crystal; space group; system; theory; cubic force at classical thermal amplitudes (% of harmonic); Γ_4ph as a percentage of Γ_total for heat-carrying phonons; Wigner coherence term as a percentage of total κL
15R-zinc monosulfide; R3m, rhombohedral; T = 300 K; DFT (r2SCAN); 21; 21; 1
orthorhombic MgTiN2; Pnma, orthorhombic; T = 600 K; DFT (r2SCAN); 19; 15; 10
cotunnite-type calcium dihydride; -; T = 300 K; DFT (r2SCAN); 19; 10; 2
Ca6Sn2Ge; P-62m; at 300 K; DFT (r2SCAN); 18; 7; 9